Simulation summary

Q: What does RPBE//rev-vdW-DF2 give for the elementary step SiH4* → SiH3* + H* on F-covered Mo(110) with 7.1 preadsorbed F atoms per nm² (supercell area of 1.12 nm²) (remark: the layer rearranges into a higher form than its reference, and a lower one may exist; the clean surface's value is doubtful)?
A: The energy of the transition state less that on the clean surface, both relative to the gas is 1.07 eV.

Task: estimate the RPBE//rev-vdW-DF2 result for CH3OH* decomposition to CH2OH* + H* over Ru(0001) in the presence of coadsorbed ethylcyclopentadienyl (EtCp) at 1.9 nm⁻² (supercell area of 1.59 nm²) (remark: it binds differently on the clean surface; the clean surface's cell may differ in width).
Answer: energy of the transition state less that on the clean surface, both relative to the gas 0.53 eV

Task: estimate the r²SCAN+rVV10//rev-vdW-DF2 result for the reaction Ti(N(CH3)2)4* → Ti(N(CH3)2)3* + N(CH3)2* on Si-terminated C54-TiSi2(111) precovered with 8.8 Cl per nm² (supercell area of 1.82 nm²) (remark: the same calculation in rev-vdW-DF2 missed its lab check on clean surfaces' barriers; the surface itself rearranges; the layer rearranges into a higher form than its reference, and a lower one may exist; may include a further rebuilding of the surface; the clean surface was searched harder than the layer; only an estimate, as no saddle converged; it binds differently on the clean surface).
Answer: energy of the transition state less that on the clean surface, both relative to the gas 1.18 eV

Task: estimate the r²SCAN+rVV10//rev-vdW-DF2 result for the reaction Ir(MeCp)(chd)* → Ir(cyclo[C(CH2)CHCHCHCH])(chd)* + H* on Ir(111) precovered with 3.7 NH per nm² (1.61 nm² cell, chd: 1,3-cyclohexadiene) (remark: the same calculation in rev-vdW-DF2 missed its lab check on clean surfaces' barriers; the search may have missed a lower arrangement of the layer; it binds differently on the clean surface).
Answer: energy of the transition state less that on the clean surface, both relative to the gas 0.80 eV

Task: estimate the rev-vdW-DF2 result for the reaction HCOOH* → HCOO* + H* on Rh(111) precovered with 4.0 C per nm² (1.01 nm² cell) (remark: this method missed its lab check on clean surfaces' barriers; the clean surface's value is doubtful).
Answer: energy of the transition state less that on the clean surface, both relative to the gas 0.22 eV

Q: What does RPBE//rev-vdW-DF2 give for the reaction SiCl* → Cl* + Si* on Si-terminated tetragonal MoSi2(112) precovered with 4.8 Si per nm² (supercell area of 1.24 nm²) (remark: the barrier may be far too high, as the path may not begin at the reactant's lowest pose; the surface itself rearranges; a lower path, on which other bonds change too, may exist; the clean surface's value is doubtful)?
A: The energy of the transition state less that on the clean surface, both relative to the gas is 0.44 eV.

Q: What does optB88-vdW//rev-vdW-DF2 give for the reaction Cu(iPr-amd)* → Cu(CH3CH(CH2)NC(CH3)NCH(CH3)CH3)* + H* on Al-terminated θ-CuAl2(001) precovered with 15.9 Al per nm² (1.83 nm² cell, iPr-amd: N,N'-diisopropylacetamidinate) (remark: the same calculation in rev-vdW-DF2 missed its lab check on clean surfaces' barriers; the clean surface was searched harder than the layer)?
A: The energy of the transition state less that on the clean surface, both relative to the gas is 0.30 eV.

Task: estimate the rev-vdW-DF2 result for the reaction Ni(acac)* → Ni* + acac* on Al/Ni-terminated NiAl(110) precovered with 12.8 Al per nm² (0.94 nm² cell, acac: acetylacetonate) (remark: this method missed its lab check on clean surfaces' barriers; it binds differently on the clean surface).
Answer: energy of the transition state less that on the clean surface, both relative to the gas -2.33 eV